Computed values

Calculations on BaCoGa6 (space group P4/mmm, #123) with DFT-HSE06 yield a N(E) within ~0.4 eV of EF of 0.335 states/eV per atom, a Hill shear modulus of 40.69 GPa, a VRH Young's modulus of 102.5 GPa, a C11 of 128.4 GPa, a C12 of 35.95 GPa and a C13 of 46.90 GPa. Calculations on a neutral O vacancy defect (2-fold site) in Ba2SrV2O8 (space group R-3m, #166) (supercell size: 26 atoms) with DFT-HSE06 (remark: doubtful: the cell's symmetry or starting geometry may have kept it from a lower structure) yield a calculated largest eigenvalue gap in the neighborhood of the Fermi level of 2.860 eV and a calculated occupied-unoccupied gap of 2.260 eV. With HSE12, we obtain for the (100) surface of Eu2CN2Cl2 (space group C2/m) (14.2 Å film) an ionization potential (IP) of 3.30 eV. Calculations on Ga2AlAsSb2 (space group C222, #21) with DFT-r2SCAN yield a lattice parameter a of 5.993 Å, a unit cell dimension b of 17.92 Å and a unit cell dimension c of 5.997 Å. Calculations on Pb substituting for Al in Ta3Al2C (space group P4132) (1 in 8) with N12 (remark: doubtful) yield an energy of substitution of 2.76 eV. Calculations on K2NaBP2 (space group C2/m, #12) with MACE-MPA-0 (machine-learned potential) yield an E_f of -0.42 eV per atom. Calculations on the (1 0 0) facet of Sr2MnO3Cl (space group P4/nmm, #129) (3.9 Å thin film) with DFT-HSE06 (remark: doubtful: it includes the strain energy of another functional's geometry) yield a surface energy of 0.67 J m-2. With DFT-PBEsol, we obtain for K3Mn2O8 (space group R-3m, #166) a N(E) within ~0.4 eV of EF of 0.468 states/eV per atom, a spin polarisation of the electronic states near the Fermi level of 56.15 % and a highest spin magnetic moment among all atomic sites of 0.368 Bohr magnetons. Calculations on AuSn2Bi (space group R3m, #160) with MVS yield a calculated E_gap of 0.00 eV. With r²SCAN+D3(BJ), we obtain for substitutional O on the Se site (site 3 of 4) in 4Ha-TaSe2 (x_O = 3.12%) (remark: doubtful: the cells may differ in a second way, such as a distortion that only some of them made, so their differences needn't come from the stated change) a N(E) within ~0.4 eV of EF of 0.590 states/eV per atom. With r²SCAN+D4, we obtain for a neutral In vacancy defect in Ca4InSb (space group P4/mmm, #123) (24-atom simulation cell, with respect to the elemental phases) (remark: doubtful: it includes the strain energy of another functional's geometry) a formation enthalpy of 3.01 eV. Calculations on a (001) film of ZrIr2Si (about 10 Å thick (on the ordered crystal's own axes), with Ru for the outermost Ir) with DFT-r2SCAN yield a calculated E_gap of 0.00 eV.